Computed values

Calculations on Hf2Ge (I4/mcm) (+1.5% uniaxial strain along [001]) with r²SCAN yield a strain energy of 3.158 meV/atom and a uniaxial stress σ (positive in tension) of 3.469 GPa. Calculations on Al2MoTi3 (#164) (-1.5% uniaxial strain along [0001]) with r²SCAN yield a strain energy of 3.233 meV/atom and a uniaxial stress σ (positive in tension) of -3.964 GPa. With MACE-MPA-0 (machine-learned potential), we obtain for Co2SnZr2 (#127) (-1.5% uniaxial strain along [001]) a strain energy of 1.129 meV/atom and a uniaxial stress σ (positive in tension) of -1.473 GPa. Calculations on Ir6LiAl5 (Cmmm) (+1.5% uniaxial strain along [001]) with r²SCAN (remark: doubtful) yield a strain energy of 2.990 meV/atom. Calculations on La3Ni2O6 (I4/mmm) (-1.2% biaxial strain in the (001) plane) with SevenNet-0 (machine-learned potential) yield a strain energy of 2.537 meV/atom and a mean in-plane normal stress in the tension-positive convention of -2.411 GPa. With SevenNet-0 (machine-learned potential), we obtain for PbGe7SeTe7 (Cm) (-1.5% uniaxial strain along [100]) a strain energy of 0.331 meV/atom and a uniaxial stress σ (positive in tension) of -0.255 GPa. Calculations on 21R-SiC (R3m) (-2% uniaxial strain along [1-100]) with Tersoff (force field) yield a strain energy of 5.880 meV/atom and a uniaxial stress σ (positive in tension) of -9.087 GPa. Calculations on LiNbO3-type MgTiO3 (R3c) (+2.25% uniaxial strain along [1-100], other dimensions held) with SevenNet-0 (machine-learned potential) yield a strain energy of 4.372 meV/atom and a uniaxial stress σ (positive in tension) of 5.802 GPa. With PET-MAD-S 1.6+D3(BJ) (machine-learned potential), we obtain for ordered GaTe0.375Se0.625 (#156) (+4.5% biaxial strain in the (0001) plane, other dimensions held) a strain energy of 33.27 meV/atom and a mean in-plane normal stress in the tension-positive convention of 4.059 GPa. Calculations on Ni3Cu7 (C2/m) (+3% biaxial strain in the (010) plane, other dimensions held) with EAM (force field) yield a strain energy of 19.55 meV/atom and a mean in-plane normal stress in the tension-positive convention of 8.402 GPa. Calculations on NiTaNb2W4 (C2/m) (-1% biaxial strain in the (001) plane) with PET-OMAD-S (machine-learned potential) yield a strain energy of 3.505 meV/atom and a mean in-plane normal stress in the tension-positive convention of -3.555 GPa. With PBEsol+D3(BJ), we obtain for Ba2Si3O8 (P21) (+0.75% biaxial strain in the (001) plane) a strain energy of 0.577 meV/atom and a mean in-plane normal stress in the tension-positive convention of 0.816 GPa. Calculations on cubic BaFeO3 (Pm-3m) (-1.2% uniaxial strain along [111]) with PET-OMat-S (machine-learned potential) yield a strain energy of 1.301 meV/atom and a uniaxial stress σ (positive in tension) of -2.686 GPa. With PET-OMAD-S (machine-learned potential), we obtain for AlLiSe2 (#122) (-2.4% uniaxial strain along [100]) a strain energy of 1.340 meV/atom and a uniaxial stress σ (positive in tension) of -0.755 GPa. Calculations on SnCd5Se3TeS2 (Cm) (+4.5% shear strain between [010] and [100]) with MACE-MPA-0 (machine-learned potential) yield a strain energy of 2.733 meV/atom and a shear stress τ of 0.355 GPa. Calculations on thortveitite-type O7V2Zn2 (+1.8% shear strain between [010] and [100]) with PET-OMat-S (machine-learned potential) yield a strain energy of -3.983 meV/atom and a shear stress τ of -1.305 GPa. Calculations on S2Se2Sn2Te2Ti (#12) (-1% biaxial strain in the (100) plane) with rev-vdW-DF2 yield a strain energy of 1.083 meV/atom and a mean in-plane normal stress in the tension-positive convention of -0.614 GPa. Calculations on BrCa4ClH6 (#12) (+3% uniaxial strain along [010]) with SevenNet-0 (machine-learned potential) yield a strain energy of 1.616 meV/atom and a uniaxial stress σ (positive in tension) of 1.091 GPa. With SevenNet-l3i5 (machine-learned potential), we obtain for KPrS2 (#166) (-0.8% biaxial strain in the (0001) plane) a strain energy of 0.992 meV/atom and a mean in-plane normal stress in the tension-positive convention of -0.697 GPa. Calculations on MoO3 (#63) (+2% uniaxial strain along [100], other dimensions held) with rev-vdW-DF2 yield a strain energy of 6.866 meV/atom and a uniaxial stress σ (positive in tension) of 9.068 GPa. Calculations on AlAuSc (#190) (+0.8% biaxial strain in the (10-10) plane) with PET-OMat-S (machine-learned potential) yield a strain energy of 1.258 meV/atom and a mean in-plane normal stress in the tension-positive convention of 1.263 GPa. Calculations on CdK2SiTe4 (#121) (+1% biaxial strain in the (110) plane) with GGA-PBEsol yield a strain energy of 0.865 meV/atom and a mean in-plane normal stress in the tension-positive convention of 0.427 GPa. Calculations on tetragonal Pt2Si (+2% uniaxial strain along [110]) with PET-OMat-S (machine-learned potential) yield a strain energy of 2.998 meV/atom and a uniaxial stress σ (positive in tension) of 1.552 GPa. Calculations on HfS3 (#11) (-0.5% uniaxial strain along [010]) with rev-vdW-DF2 yield a strain energy of 0.261 meV/atom and a uniaxial stress σ (positive in tension) of -0.754 GPa. Calculations on SnTe8TiZr2 (#12) (+3% biaxial strain in the (001) plane, other dimensions held) with r²SCAN+D3(BJ) (remark: doubtful) yield a strain energy of 13.62 meV/atom. Calculations on Fe3Ni7PdPt (#47) (+3.6% shear strain between [010] and [001]) with SevenNet-l3i5 (machine-learned potential) yield a strain energy of 4.862 meV/atom and a shear stress τ of 3.665 GPa. With r²SCAN, we obtain for scheelite-type BaWO4 (I41/a) (-1% biaxial strain in the (100) plane) a strain energy of 1.016 meV/atom and a mean in-plane normal stress in the tension-positive convention of -0.764 GPa. With PET-OMAD-S (machine-learned potential), we obtain for Pt7Cu (Fm-3m) (+2% uniaxial strain along [111]) a strain energy of 4.129 meV/atom and a uniaxial stress σ (positive in tension) of 4.475 GPa. With PET-OMAD-S (machine-learned potential), we obtain for Al2C2TaTi3 (#156) (+1.5% biaxial strain in the (10-10) plane) a strain energy of 6.080 meV/atom and a mean in-plane normal stress in the tension-positive convention of 4.499 GPa. With MACE-MPA-0 (machine-learned potential), we obtain for RuTa3 (#123) (-0.75% biaxial strain in the (001) plane) a strain energy of 2.668 meV/atom and a mean in-plane normal stress in the tension-positive convention of -3.323 GPa. Calculations on CuGaO6Si2 (#146) (+2% biaxial strain in the (0001) plane, other dimensions held) with BLYP yield a strain energy of 11.03 meV/atom and a mean in-plane normal stress in the tension-positive convention of 8.627 GPa. With PET-OMat-S (machine-learned potential), we obtain for N3W2Zr2 (#12) (-1.6% uniaxial strain along [100]) a strain energy of 2.876 meV/atom and a uniaxial stress σ (positive in tension) of -4.642 GPa.